Relaxed structures from a DFT study of interstitial H at the 90° Shockley partial in C (Fd-3m)

They can include metastable forms and reference structures, such as a clean host or a free molecule. Learned potentials proposed many of the starting structures, and made any amorphous part.

The defect in the dipole's cell (C576H, charge +1), relaxed in r2SCAN:
577
Lattice="12.3639 -12.4029 0.0097 13.8274 12.4029 -0.0127 0 0 10.0687" pbc="T T T"
C 12.923 -10.569 0.016
C 14.335 -10.037 0.017
C 9.912 -8.524 0.013
C 14.276 -8.493 0.012
C 11.361 -7.994 0.012
C 15.7 -7.96 0.009
C 6.924 -6.457 0.012
C 11.336 -6.444 0.01
C 15.687 -6.434 0.008
C 8.395 -5.925 0.004
C 12.793 -5.931 0.009
C 12.806 -4.391 0.008
C 17.147 -4.406 0.007
C 14.268 -3.89 0.007
C 18.595 -3.923 0.018
C 5.401 -3.848 0.004
C 9.892 -3.844 0.006
C 14.307 -2.365 0.005
C 18.638 -2.393 0.027
C 22.83 -2.422 -0.001
C 9.951 -2.29 0.008
C 15.771 -1.869 0.001
C 2.36 -1.815 0.015
C 11.465 -1.794 0.007
C 2.195 -0.247 0.033
C 11.609 -0.248 0.018
C 0.707 0.264 0.015
C 4.978 0.318 0.046
C 13.087 0.256 0.004
C 13.247 1.803 0.006
C 22.377 1.763 0.007
C 4.832 1.893 0.007
C 8.995 1.93 0.018
C 14.743 2.31 0.002
C 19.31 2.271 0.036
C 23.812 2.329 0.005
C 10.428 2.377 0.007
C 19.289 3.835 0.017
C 10.485 3.902 0.005
C 14.819 3.857 0.002
C 11.933 4.394 0.003
C 16.306 4.362 0.002
C 20.768 4.362 0.006
C 7.638 5.949 -0.002
C 11.956 5.925 0.002
C 16.321 5.92 0.001
C 9.08 6.437 0.011
C 13.402 6.438 0
C 17.79 6.443 0.004
C 9.078 7.947 0.024
C 13.384 7.98 -0.002
C 17.768 8.009 -0.002
C 10.504 8.462 -0.003
C 14.822 8.504 -0.002
C 14.757 10.051 -0.002
C 11.859 10.541 -0.011
C 20.083 -1.932 0.116
C 8.769 0.448 0.174
C 20.429 -0.453 0.414
C 7.269 0.459 0.843
C 21.91 -0.449 1.086
C 6.944 1.946 1.139
C 7.66 -3.814 1.235
C 7.67 -2.233 1.204
C 18.156 -0.305 1.233
C 24.742 0.244 1.248
C 15.451 1.776 1.244
C 8.324 2.476 1.249
C 5.481 4.461 1.231
C 10.751 -10.588 1.27
C 12.175 -10.052 1.273
C 12.107 -8.506 1.271
C 16.424 -8.468 1.261
C 9.151 -8.025 1.271
C 13.543 -7.983 1.27
C 9.129 -6.45 1.266
C 13.522 -6.441 1.268
C 17.841 -6.437 1.255
C 19.285 -5.954 1.265
C 6.181 -5.937 1.271
C 10.6 -5.928 1.269
C 14.969 -5.926 1.266
C 19.292 -4.454 1.276
C 10.612 -4.369 1.268
C 14.987 -4.393 1.266
C 6.169 -4.347 1.26
C 20.724 -3.967 1.313
C 12.094 -3.867 1.269
C 16.442 -3.892 1.263
C 16.496 -2.35 1.264
C 3.129 -2.321 1.275
C 12.153 -2.323 1.271
C 17.959 -1.871 1.258
C 22.124 -1.945 1.26
C 4.588 -1.761 1.283
C 13.637 -1.822 1.269
C 9.256 -1.741 1.25
C 13.746 -0.279 1.267
C 4.434 -0.199 1.343
C 9.507 -0.191 1.313
C 15.247 0.231 1.256
C 2.89 0.293 1.304
C 10.962 0.281 1.286
C 19.936 1.712 1.343
C 11.097 1.831 1.27
C 2.712 1.855 1.269
C 21.548 2.225 1.273
C 12.563 2.327 1.266
C 17.001 2.272 1.252
C 4.099 2.404 1.259
C 17.039 3.834 1.257
C 21.501 3.824 1.263
C 12.637 3.87 1.262
C 8.346 3.961 1.258
C 18.537 4.344 1.275
C 9.785 4.426 1.263
C 14.104 4.377 1.26
C 9.8 5.937 1.267
C 14.127 5.923 1.259
C 18.536 5.926 1.265
C 11.238 6.439 1.262
C 15.587 6.439 1.259
C 11.226 7.965 1.261
C 15.566 7.993 1.258
C 12.65 8.491 1.257
C 17.02 8.527 1.258
C 12.592 10.032 1.251
C 14.003 10.566 1.254
C 13.855 12.137 1.255
C 20.724 -2.471 1.351
C 19.603 0.166 1.492
C 7.366 -0.158 2.317
C 22.496 0.198 2.443
C 6.204 2.472 2.435
C 12.926 -10.569 2.531
C 14.336 -10.035 2.534
C 9.908 -8.528 2.528
C 14.276 -8.494 2.529
C 11.361 -7.996 2.528
C 15.7 -7.968 2.525
C 6.92 -6.463 2.529
C 11.337 -6.444 2.527
C 15.686 -6.442 2.524
C 8.391 -5.924 2.522
C 12.796 -5.928 2.527
C 17.122 -5.936 2.517
C 12.814 -4.384 2.526
C 17.136 -4.425 2.523
C 8.393 -4.34 2.512
C 18.575 -3.958 2.525
C 14.281 -3.876 2.524
C 5.432 -3.818 2.524
C 9.886 -3.838 2.527
C 18.595 -2.472 2.534
C 22.829 -2.406 2.527
C 9.935 -2.28 2.532
C 14.345 -2.336 2.523
C 5.389 -2.22 2.515
C 2.351 -1.817 2.528
C 11.46 -1.79 2.535
C 15.814 -1.835 2.518
C 7.016 -1.698 2.451
C 15.944 -0.292 2.499
C 24.04 -0.295 2.482
C 2.189 -0.246 2.538
C 17.412 0.2 2.457
C 0.711 0.264 2.522
C 13.101 0.258 2.539
C 17.668 1.743 2.535
C 13.255 1.803 2.522
C 22.344 1.761 2.504
C 4.806 1.943 2.526
C 8.963 1.879 2.517
C 14.753 2.307 2.516
C 23.801 2.32 2.512
C 10.414 2.354 2.525
C 10.477 3.891 2.522
C 14.822 3.855 2.516
C 6.201 3.968 2.472
C 20.76 4.35 2.527
C 11.93 4.388 2.52
C 16.309 4.361 2.517
C 7.631 4.456 2.509
C 11.954 5.922 2.519
C 16.324 5.923 2.516
C 7.639 5.956 2.52
C 9.082 6.437 2.531
C 13.401 6.436 2.518
C 17.797 6.45 2.52
C 9.08 7.942 2.545
C 13.383 7.978 2.515
C 17.778 8.026 2.515
C 10.502 8.467 2.524
C 14.82 8.502 2.515
C 14.753 10.049 2.513
C 11.853 10.545 2.507
C 19.98 -1.945 2.647
C 11.608 -0.246 2.55
C 8.817 0.318 2.554
C 19.264 2.238 2.586
C 19.269 3.817 2.553
C 5.027 0.446 2.698
C 19.663 -0.458 2.952
C 6.517 0.454 3.376
C 18.149 -0.445 3.606
C 21.951 -0.319 3.739
C 6.847 1.934 3.671
C 10.742 -10.59 3.783
C 12.172 -10.054 3.788
C 12.105 -8.507 3.787
C 16.422 -8.463 3.788
C 9.16 -8.01 3.788
C 13.542 -7.984 3.787
C 9.136 -6.444 3.782
C 13.522 -6.443 3.785
C 17.843 -6.436 3.774
C 6.179 -5.94 3.787
C 10.604 -5.924 3.784
C 14.967 -5.929 3.783
C 19.285 -5.947 3.787
C 6.168 -4.351 3.78
C 10.617 -4.367 3.783
C 14.987 -4.397 3.783
C 19.292 -4.443 3.796
C 20.727 -3.957 3.819
C 12.101 -3.862 3.784
C 16.435 -3.903 3.781
C 7.655 -3.816 3.77
C 16.489 -2.378 3.78
C 3.119 -2.331 3.781
C 12.169 -2.318 3.786
C 7.662 -2.23 3.752
C 17.924 -1.927 3.765
C 22.095 -1.895 3.778
C 4.556 -1.762 3.779
C 13.66 -1.81 3.782
C 9.218 -1.741 3.81
C 13.798 -0.266 3.783
C 4.285 -0.191 3.84
C 15.29 0.242 3.768
C 24.735 0.245 3.753
C 2.84 0.286 3.806
C 10.916 0.288 3.82
C 11.09 1.831 3.788
C 15.446 1.786 3.777
C 2.707 1.859 3.786
C 12.565 2.326 3.781
C 16.967 2.288 3.776
C 21.589 2.293 3.793
C 4.099 2.42 3.786
C 8.289 2.396 3.759
C 17.03 3.841 3.779
C 21.528 3.849 3.783
C 8.328 3.925 3.767
C 12.637 3.869 3.779
C 18.527 4.35 3.792
C 9.775 4.408 3.779
C 14.105 4.375 3.776
C 5.483 4.457 3.752
C 9.794 5.927 3.784
C 14.127 5.921 3.775
C 18.532 5.927 3.782
C 11.236 6.432 3.778
C 15.587 6.437 3.775
C 11.226 7.958 3.776
C 15.565 7.99 3.773
C 12.65 8.49 3.773
C 17.016 8.522 3.773
C 12.593 10.034 3.768
C 14.006 10.566 3.77
C 13.859 12.136 3.76
C 20.719 -2.453 3.852
C 9.363 -0.195 3.859
C 20.135 1.726 3.861
C 20.504 0.178 3.996
C 6.425 -0.177 4.83
C 9.911 -8.524 5.047
C 14.276 -8.493 5.047
C 11.362 -7.993 5.047
C 15.7 -7.96 5.043
C 6.92 -6.463 5.046
C 11.338 -6.441 5.044
C 15.688 -6.434 5.042
C 8.393 -5.928 5.038
C 12.797 -5.926 5.044
C 17.129 -5.927 5.036
C 12.816 -4.381 5.043
C 17.147 -4.407 5.041
C 8.398 -4.35 5.028
C 14.283 -3.874 5.041
C 5.4 -3.848 5.038
C 9.893 -3.844 5.04
C 22.828 -2.421 5.033
C 5.34 -2.292 5.028
C 9.954 -2.289 5.042
C 14.352 -2.331 5.039
C 2.36 -1.815 5.05
C 11.472 -1.792 5.041
C 15.826 -1.833 5.032
C 6.793 -1.724 4.963
C 15.995 -0.292 5.003
C 24.089 -0.289 5.013
C 17.551 0.196 4.96
C 22.644 0.19 4.98
C 0.706 0.264 5.05
C 13.114 0.258 5.038
C 17.701 1.74 5.01
C 13.255 1.804 5.039
C 22.373 1.762 5.041
C 4.832 1.894 5.041
C 14.747 2.311 5.036
C 23.81 2.329 5.039
C 10.429 2.377 5.041
C 6.205 2.452 4.967
C 10.486 3.902 5.039
C 14.819 3.856 5.037
C 6.197 3.958 5.001
C 7.63 4.446 5.023
C 11.934 4.394 5.037
C 16.304 4.363 5.037
C 20.758 4.351 5.04
C 7.638 5.95 5.032
C 11.956 5.925 5.037
C 16.32 5.92 5.036
C 9.08 6.437 5.045
C 13.402 6.438 5.035
C 17.79 6.443 5.038
C 13.384 7.98 5.033
C 17.767 8.009 5.033
C 10.503 8.462 5.031
C 14.822 8.504 5.032
C 14.757 10.051 5.032
C 11.857 10.542 5.023
C 12.923 -10.569 5.05
C 14.335 -10.037 5.051
C 18.593 -3.922 5.052
C 18.633 -2.393 5.06
C 20.077 -1.933 5.149
C 2.195 -0.247 5.067
C 11.624 -0.246 5.051
C 4.978 0.318 5.081
C 8.995 1.93 5.052
C 19.263 2.231 5.068
C 19.27 3.816 5.05
C 9.077 7.946 5.058
C 8.77 0.448 5.208
C 20.41 -0.454 5.44
C 7.269 0.459 5.876
C 21.902 -0.447 6.122
C 7.67 -2.233 6.237
C 6.944 1.946 6.173
C 10.751 -10.588 6.303
C 12.176 -10.052 6.307
C 12.107 -8.505 6.305
C 16.424 -8.468 6.296
C 9.149 -8.027 6.304
C 13.544 -7.982 6.304
C 9.128 -6.451 6.3
C 13.524 -6.44 6.302
C 17.841 -6.436 6.289
C 19.284 -5.953 6.3
C 6.179 -5.938 6.304
C 10.601 -5.927 6.302
C 14.97 -5.925 6.3
C 19.291 -4.453 6.311
C 10.614 -4.367 6.301
C 14.991 -4.391 6.299
C 6.168 -4.347 6.294
C 20.723 -3.968 6.347
C 12.099 -3.862 6.301
C 16.443 -3.892 6.299
C 7.659 -3.814 6.268
C 16.505 -2.355 6.295
C 3.129 -2.321 6.309
C 12.165 -2.316 6.301
C 17.956 -1.876 6.304
C 22.12 -1.944 6.294
C 4.588 -1.761 6.317
C 13.657 -1.81 6.296
C 9.257 -1.741 6.283
C 13.793 -0.267 6.29
C 18.103 -0.317 6.265
C 9.509 -0.19 6.344
C 15.297 0.24 6.277
C 24.741 0.244 6.281
C 2.89 0.293 6.338
C 10.965 0.281 6.314
C 11.099 1.831 6.303
C 15.452 1.782 6.29
C 2.712 1.855 6.303
C 21.541 2.22 6.304
C 12.566 2.328 6.299
C 16.982 2.278 6.288
C 4.099 2.404 6.294
C 8.325 2.477 6.283
C 17.035 3.835 6.293
C 21.496 3.819 6.296
C 12.637 3.87 6.297
C 8.346 3.962 6.292
C 18.532 4.34 6.308
C 9.785 4.426 6.297
C 14.105 4.376 6.295
C 5.48 4.461 6.266
C 9.8 5.937 6.302
C 14.127 5.922 6.294
C 18.534 5.924 6.298
C 11.238 6.439 6.296
C 15.587 6.439 6.293
C 11.226 7.965 6.295
C 15.566 7.993 6.292
C 12.65 8.491 6.291
C 17.02 8.527 6.292
C 12.592 10.032 6.285
C 14.003 10.566 6.288
C 13.855 12.136 6.288
C 20.723 -2.474 6.382
C 4.434 -0.199 6.378
C 19.912 1.7 6.367
C 19.562 0.161 6.496
C 7.366 -0.158 7.35
C 8.393 -4.34 7.545
C 5.389 -2.22 7.549
C 7.016 -1.698 7.485
C 15.943 -0.292 7.546
C 24.041 -0.295 7.515
C 17.417 0.201 7.517
C 22.498 0.199 7.475
C 22.345 1.762 7.535
C 23.802 2.32 7.544
C 6.204 2.472 7.47
C 6.201 3.968 7.507
C 7.631 4.456 7.543
C 13.383 7.978 7.55
C 17.778 8.026 7.549
C 14.82 8.502 7.549
C 14.753 10.049 7.547
C 11.853 10.545 7.541
C 12.926 -10.569 7.565
C 14.336 -10.035 7.568
C 9.908 -8.528 7.561
C 14.276 -8.494 7.563
C 11.361 -7.996 7.561
C 15.7 -7.967 7.559
C 6.92 -6.463 7.562
C 11.337 -6.444 7.56
C 15.686 -6.441 7.558
C 8.391 -5.924 7.555
C 12.796 -5.928 7.56
C 17.123 -5.936 7.553
C 12.814 -4.384 7.558
C 17.137 -4.423 7.558
C 18.576 -3.957 7.564
C 14.281 -3.876 7.557
C 5.432 -3.818 7.558
C 9.886 -3.838 7.559
C 18.598 -2.47 7.572
C 22.829 -2.406 7.56
C 9.935 -2.28 7.563
C 14.345 -2.335 7.553
C 2.351 -1.817 7.563
C 11.46 -1.79 7.563
C 15.815 -1.834 7.551
C 2.189 -0.246 7.572
C 11.606 -0.246 7.576
C 0.712 0.264 7.555
C 8.817 0.318 7.586
C 13.098 0.258 7.554
C 17.667 1.744 7.566
C 13.253 1.803 7.557
C 4.807 1.943 7.56
C 8.963 1.879 7.55
C 19.262 2.238 7.614
C 14.752 2.307 7.554
C 10.414 2.354 7.558
C 19.268 3.817 7.584
C 10.477 3.891 7.556
C 14.822 3.855 7.554
C 20.76 4.349 7.559
C 11.93 4.388 7.555
C 16.308 4.362 7.553
C 11.954 5.922 7.554
C 16.323 5.924 7.552
C 7.639 5.956 7.554
C 9.082 6.438 7.565
C 13.401 6.436 7.552
C 17.797 6.449 7.554
C 9.08 7.943 7.579
C 10.502 8.467 7.558
C 19.986 -1.948 7.676
C 5.027 0.446 7.732
C 19.681 -0.46 7.956
C 6.517 0.454 8.41
C 18.227 -0.433 8.623
C 6.847 1.934 8.705
C 10.743 -10.59 8.816
C 12.172 -10.054 8.822
C 12.105 -8.508 8.821
C 16.422 -8.463 8.823
C 9.162 -8.009 8.821
C 13.542 -7.984 8.821
C 9.136 -6.443 8.816
C 13.521 -6.443 8.819
C 17.843 -6.436 8.809
C 6.18 -5.938 8.82
C 10.603 -5.925 8.818
C 14.967 -5.929 8.817
C 19.285 -5.947 8.822
C 6.168 -4.35 8.813
C 10.614 -4.369 8.816
C 14.985 -4.398 8.816
C 19.293 -4.443 8.831
C 12.095 -3.867 8.816
C 16.435 -3.899 8.817
C 7.655 -3.815 8.804
C 16.484 -2.368 8.813
C 3.119 -2.33 8.815
C 12.157 -2.324 8.815
C 7.662 -2.23 8.786
C 17.933 -1.915 8.814
C 22.098 -1.894 8.813
C 4.556 -1.762 8.813
C 13.639 -1.822 8.81
C 9.218 -1.741 8.843
C 13.745 -0.277 8.806
C 21.959 -0.317 8.774
C 15.227 0.23 8.791
C 24.737 0.245 8.787
C 2.84 0.287 8.841
C 11.088 1.831 8.822
C 15.441 1.779 8.824
C 2.707 1.859 8.821
C 12.561 2.326 8.815
C 16.983 2.285 8.81
C 21.597 2.296 8.822
C 4.099 2.42 8.821
C 8.289 2.395 8.793
C 17.032 3.842 8.815
C 8.328 3.925 8.801
C 12.636 3.869 8.813
C 21.532 3.852 8.815
C 9.775 4.408 8.813
C 14.104 4.375 8.812
C 18.532 4.353 8.826
C 5.483 4.457 8.786
C 9.794 5.927 8.818
C 14.127 5.921 8.811
C 18.533 5.929 8.815
C 11.236 6.432 8.812
C 15.587 6.437 8.81
C 11.226 7.958 8.811
C 15.565 7.99 8.808
C 12.65 8.49 8.807
C 17.016 8.522 8.807
C 12.594 10.034 8.802
C 14.006 10.566 8.804
C 13.86 12.136 8.794
C 20.728 -3.957 8.853
C 20.723 -2.451 8.886
C 4.285 -0.192 8.875
C 9.361 -0.195 8.891
C 10.912 0.287 8.85
C 20.151 1.734 8.888
C 20.518 0.181 9.02
C 6.425 -0.177 9.864
H 16.774 0.017 9.874
C 6.794 -1.724 9.997
C 24.093 -0.288 10.048
C 22.651 0.191 10.013
C 17.896 0.291 9.968
C 17.782 1.786 10.04
C 6.205 2.452 10.002
C 6.197 3.958 10.035
C 17.129 -5.927 10.07
C 8.398 -4.349 10.062
C 5.34 -2.292 10.062
C 15.688 -0.393 10.054
C 7.63 4.446 10.058
